{"compound": "cubic ordered Zn0.75Hg0.25Te", "space_group": "P-43m", "method": "PBE", "mixing enthalpy with respect to F-43m ZnTe and F-43m HgTe [meV/atom]": 11.01}